{"formula": "ordered GeSe₀.₂₅S₀.₇₅", "sg": "P1̄", "xc": "DFT-r2SCAN", "crystallographic density Dx [g cm⁻³]": 4.24, "energy relative to competing phases [meV per atom]": 46, "crystal binding energy relative to isolated atoms [eV/atom]": 3.60}
{"formula": "ordered AlSb₀.₈₇₅P₀.₁₂₅", "sg": "F4̄3m", "xc": "DFT-HSE06", "ΔHf [eV/atom]": -0.31}
{"formula": "PbB2Se4", "sg": "P21/c", "xc": "derived from G0W0 from r2SCAN", "theoretical Eg^dir (G0W0, no excitonic effects) [eV]": 2.30}
{"formula": "Ti₂AsTe₂", "sg": "R3̄m", "xc": "r2SCAN+rVV10", "K0 [GPa]": 44}